MnIn (P6/mmm) by optB88-vdW+SOC => DOS near EF (about ±0.2 eV) 1.185 states/eV per atom, maximum local spin moment 3.042 μB, largest orbital moment magnitude on any atom 0.013 μB
Ca₂HgNP (P4/mmm) by DFT-PBEsol => DOS near EF (about ±0.2 eV) 0.212 states/eV per atom, Voigt–Reuss–Hill shear modulus 43.59 GPa, E_VRH 109.3 GPa, C11 141.4 GPa, C12 26.88 GPa, C13 44.64 GPa